DFT results

formula; symmetry; theory; result
ordered MgGa3.75Al0.25; No. 123; r²SCAN; "interband ε2 (0.5 eV) 173; interband ε2 (0.75 eV) 135; interband ε2 (1 eV) 120; interband ε2 (1.25 eV) 65; interband ε2 (1.5 eV) 36; interband ε2 (2 eV) 19"
As1 Ba1 Ge1 Pd2; No. 139; r²SCAN; "interband ε2 (0.5 eV) 44; interband ε2 (0.75 eV) 31; interband ε2 (1 eV) 29; interband ε2 (1.25 eV) 19; interband ε2 (1.5 eV) 13; interband ε2 (2 eV) 10"
Co1 Hf2; No. 227; r²SCAN; "interband ε2 (0.5 eV) 47; interband ε2 (0.75 eV) 42; interband ε2 (1 eV) 55; interband ε2 (1.25 eV) 36; interband ε2 (1.5 eV) 26; interband ε2 (2 eV) 27"
Ca1 Cu1 Sn2; No. 11; r²SCAN; "interband ε2 (3 eV) 17; interband ε2 (5 eV) 6.2"